| formula | symmetry | system | functional | remark | heat of formation [eV/atom] | experimental value |
|---|---|---|---|---|---|---|
| Hf2ZrC3 | P-3m1 | - | DFT-r2SCAN | - | -1.1 | - |
| In4As3P | Pmm2 | - | r2SCAN+rVV10 | - | -0.4 | - |
| monoclinic Ta<sub>6</sub>S | - | - | DFT-r2SCAN | - | -0.3 | - |
| CuGa<sub>0.233</sub>Rh<sub>0.767</sub>O<sub>2</sub> | #166 | random substitutional alloy | DFT-r2SCAN | - | -1.0 | - |
| FeSi0.5Rh0.5 | Pm-3m | random alloy | DFT-r2SCAN | The cell didn't keep the structure that is given, since its atoms moved up to 1.6 Å from their sites and it was strained by 10%, so its values are those of a distorted form | -0.2 | - |
| La3Sn | Pm-3m | - | DFT-r2SCAN | - | -0.6 | - |
| TaAgS<sub>3</sub> | #63 | - | DFT-r2SCAN | - | -0.8 | - |
| WC-type ZrSe | #187 | - | DFT-r2SCAN | - | -1.6 | - |
| Hf<sub>0.633</sub>Zr<sub>0.367</sub>S<sub>3</sub> | #11 | random substitutional alloy | r2SCAN+rVV10 | - | -1.4 | - |
| MoFeCa<sub>2</sub>O<sub>6</sub> | #14 | - | r2SCAN+U | - | -2.5 | - |
| ScC | #62 | - | DFT-r2SCAN | - | -0.6 | - |
| CoAg<sub>2</sub>F<sub>6</sub> | #136 | - | DFT-r2SCAN | - | -1.7 | - |
| PdRhYCa | #216 | - | DFT-r2SCAN | - | -0.7 | - |
| CaO<sub>2</sub> | #33 | - | DFT-r2SCAN | - | -2.2 | CaO2 (CaC2 type, I4/mmm): formation enthalpy = -2.277 eV/atom (298 K) |
| Mg<sub>0.875</sub>Cu<sub>0.125</sub>O | #225 | random substitutional alloy | DFT-r2SCAN | - | -2.7 | - |
| Sc<sub>2</sub>Cu<sub>2</sub>O<sub>5</sub> | #33 | - | DFT-r2SCAN | - | -2.4 | - |
| ZnTi<sub>0.875</sub>Ge<sub>0.125</sub>O<sub>3</sub> | #148 | random substitutional alloy | DFT-r2SCAN | - | -2.5 | - |
| CaCu3Co4O12 | Im-3 | - | r2SCAN+U | - | -1.2 | - |
| In0.5Ca0.5Te | Fm-3m | random alloy | r2SCAN+rVV10 | - | -1.1 | - |
| Co<sub>0.5</sub>Ni<sub>1.5</sub>MnSn | #225 | random substitutional alloy | DFT-r2SCAN | - | -0.2 | - |
| V<sub>0.75</sub>La<sub>0.25</sub>Pd<sub>3</sub> | #221 | random substitutional alloy | DFT-r2SCAN | - | -0.4 | - |
| ZnC<sub>4</sub>N<sub>2</sub>S<sub>4</sub>O<sub>8</sub>F<sub>12</sub> | #14 | - | r2SCAN+rVV10 | - | -1.3 | - |
| Ca0.25Y0.75Mn2Ge2 | I4/mmm | random alloy | DFT-r2SCAN | - | -0.6 | - |
| GeSe<sub>0.5</sub>S<sub>1.5</sub> | #122 | random substitutional alloy | r2SCAN+rVV10 | - | -0.4 | - |
| HfSe<sub>0.333</sub>S<sub>2.667</sub> | #11 | random substitutional alloy | r2SCAN+rVV10 | - | -1.4 | - |
| Pd<sub>2</sub>CaAs<sub>2</sub> | #139 | - | DFT-r2SCAN | - | -0.8 | - |
| SrGd0.75Y1.25O4 | Pnma | random alloy | DFT-r2SCAN | - | -3.6 | - |
| Hf<sub>0.114</sub>Zr<sub>0.886</sub>S<sub>2</sub> | #164 | random substitutional alloy | r2SCAN+rVV10 | - | -1.8 | - |
| V<sub>0.75</sub>Mo<sub>2.25</sub>Si | #223 | random substitutional alloy | DFT-r2SCAN | - | -0.4 | - |
| Y<sub>4</sub>N<sub>3</sub> | #166 | - | r2SCAN+rVV10 | - | -1.7 | - |
| SiSSe | #72 | random substitutional alloy | r2SCAN+rVV10 | - | -0.6 | - |
| SrSi0.75Ge0.25O3 | C2/c | random alloy | DFT-r2SCAN | - | -3.1 | - |